Formula & System & Theory & Remark & Gibbs free energy of association of the separated reactants into the reactant complex at 25 °C [kJ mol⁻¹] & G(TS1) − G(separated reactants) for Si–O formation at 25 °C [kJ mol⁻¹] & ΔG of the adduct intermediate with respect to the separate reactants at 25 °C [kJ mol⁻¹] & G(TS2) − ΣG(isolated reactants) for Si–C bond breaking with H transfer at 25 °C [kJ mol⁻¹] & G(product complex) − G(separated reactants) at 25 °C [kJ mol⁻¹] \\
\hline
aqueous cleavage of the Si-C bond of Si(OH)3-C2H5 (a cluster model of a low-k film, as made or after a plasma) by OH⁻ & 3 further explicit waters, etchant at 1 mol/L, associative path & ωB97M-V/C-PCM//B3LYP-D4 & this method missed its lab check & -5.7 & 48.9 & 35.3 & 129.6 & -100.7 \\